zinc-blende InP, S_P–V_In center, lowest-energy configuration for each charge state / HSE06 (remark: the spin is unsure; it may have changed its form) / transition level above the valence band top at -2% biaxial strain in the (001) plane in the most favourable orientation (0/-1) 0.306 eV
C (Fd-3m), O_C–V_C center, lowest-energy configuration for each charge state / HSE06 (remark: it may have changed its form) / transition level above the valence band top at -2% biaxial strain in the (001) plane in the most favourable orientation (+1/0) 1.695 eV
diamond cubic Si, Zn_Si–F_i center, lowest-energy configuration for each charge state / HSE06 (remark: it may have changed its form) / transition level above the valence band top at -2% biaxial strain in the (001) plane in the most favourable orientation (0/-1) 0.360 eV